Simulation summary

- GaFeIrSc [#216]: BEEF-vdW incompressibility 157 GPa
- Cd2YSbO6 [R3]: DFT-HSE06 calculated lowest direct bandgap 3.506 eV
- AgLi$_2$F$_3$ [#71]: DFT-r2SCAN harmonic mean of the directional hole effective masses 1.536 m_e
- NaAgHgGeSSe3 [P1]: DFT (LDA) calculated lowest direct bandgap 0.286 eV
- weberite-type La3TaO7 [Cmcm], -1% uniaxial strain along [100]: DFT-PBEsol atomic volume 14.6 Å³ per atom
- ZnCdMg$_2$O$_4$ [#166]: DFT-PBEsol (remark: without LO-TO splitting) ω$_{max}$(Γ) 596 1/cm
- Zr4RuPd [P4/mmm]: DFT-PBEsol single-crystal elastic constant C33 173.8 GPa, single-crystal elastic constant C44 69.55 GPa, Poisson's ratio (Hill) 0.317, polycrystalline longitudinal elastic wave velocity v$_l$ 5.131 km s⁻¹, transverse wave speed c$_T$ in a polycrystalline solid 2.655 km s⁻¹, θ$_D$ from elastic constants 332.1 K
- In$_2$Hg$_3$ZnY$_6$ [#107]: PET-OMat-S (machine-learned potential) transverse wave speed c$_T$ in a polycrystalline solid 1.756 km s⁻¹, θ$_D$ from elastic constants 198.5 K
- zincblende aluminum phosphide [#216], ε$_{biax}$ = +1.5% in the (111) plane: GFN1-xTB (tight binding) atomic volume 22.0 Å³ per atom
- BaSn3Te4 [Cmmm]: DFT-PBEsol (remark: without LO-TO splitting) ω$_{max}$(Γ) 123 1/cm
- GaPtRuGe [#216]: OFR2 E$_f$ -0.17 eV/atom
- VTaSi$_2$Sb$_2$ [#99]: HISS atomic volume 16.8 Å³ per atom